DFT results

| crystal | symmetry | case | functional | remark | result |
|---|---|---|---|---|---|
| monoclinic Rb2KYF6 | - | neutral K self-interstitial, 40-atom supercell, referenced to the pure elements | DFT (r2SCAN) | doubtful: it includes the strain energy of another functional's geometry | defect formation enthalpy ΔHf 2.16 eV |
| Hf2Nb3C2N3 | C2/m | (100) surface, 4.6 Å film | DFT (r2SCAN) | - | density of states within about 0.2 eV of the Fermi energy 0.673 states/eV per atom |
| intermetallic Fe2Co3Pd3 | P3m1 | - | DFT (r2SCAN) | - | bulk modulus B0 182 GPa |
| intermetallic Pd4Au5 | I4/mmm | (100) face, 4.3 Å thick | EAM (force field) | - | γ_surf 1.45 J m-2 |